Computed values

## In2CdNi3 [P6/mmm]
r2SCAN+rVV10 results
magnetic moment: 0.00 μB/atom

## UTm2Ba3O9 [C2/c]
DFT (r2SCAN) results
remark: 4f moments left out
magnetic moment: 0.00 μB/atom

## SnRb2GeO3 [R3m]
hybrid DFT (HSE06) results
magnetic moment: 0.00 μB/atom

## ThGeTe [I4/mmm]
DFT (r2SCAN) results
magnetic moment: 0.00 μB/atom

## ZrRhBi [F-43m]
rev-vdW-DF2 results
magnetic moment: 0.00 μB/atom

## Pd3Se8 [R-3]
DFT (r2SCAN) results
magnetic moment: 0.00 μB/atom

## ScCuS2 [Pnma]
r2SCAN+rVV10 results
magnetic moment: 0.00 μB/atom

## ScLuS2 [P6_3/mmc]
DFT (r2SCAN) results
magnetic moment: 0.00 μB/atom

## LuFe2Si2 [I4/mmm]
DFT (PBEsol) results
remark: the magnetic order is undecided
magnetic moment: 0.00 μB/atom

## K2NbO4H [Cc]
DFT (r2SCAN) results
magnetic moment: 0.00 μB/atom

## molybdomenite (PbSeO3)
r2SCAN+rVV10 results
magnetic moment: 0.00 μB/atom

## LiZnGa [Imm2]
DFT (PBEsol) results
magnetic moment: 0.00 μB/atom

## In4NiLa [Cmcm]
DFT (r2SCAN) results
magnetic moment: 0.00 μB/atom

## ThSiS [Imm2]
DFT (r2SCAN) results
magnetic moment: 0.00 μB/atom

## HfMoP [I4/mmm]
DFT (r2SCAN) results
magnetic moment: 0.00 μB/atom

## NaAsTe2 [Cc]
r2SCAN+rVV10 results
magnetic moment: 0.00 μB/atom